Computed values

We ran r²SCAN+rVV10 on a surface Zr atom (bonded to 6 O, and to Cl of the adsorbate; 1.3 Å below the adsorbate-free surface's top heavy atom; one of 2 alike) beside intact adsorbed MoOCl4 on clean monoclinic ZrO2(-111) surface (coverage 0.75 × 10¹⁴ cm⁻²) (remark: partly dissociated, with a bond stretched by over 18%) and found that its Zr-O bond length (min) is 2.11 Å, its longest Zr–O bond length is 2.23 Å and its length of the Zr-Cl bond to the adsorbed species is 2.68 Å.